| formula | symmetry | system | functional | strain energy (at 1% tensile strain) [meV/atom] | strain energy (at 2.5% tensile strain) [meV/atom] | strain energy (at 5% tensile strain) [meV/atom] |
|---|---|---|---|---|---|---|
| Co | Fm-3m | in tension along [110], other stresses relaxed | PBEsol | 1.1 | 6.0 | 20.8 |